Calculated properties

DFT-PBEsol predicts that Heusler TiCu₂Al has a density of states within about 0.2 eV of the Fermi energy of 0.431 states/eV per atom, a Fermi-surface average of v_F of 4.873 10⁵ m/s, a Voigt–Reuss–Hill shear modulus of 64.21 GPa, a VRH-averaged elastic modulus E of 168.3 GPa, an elastic constant C11 of 186.4 GPa and an elastic constant C12 of 129.3 GPa.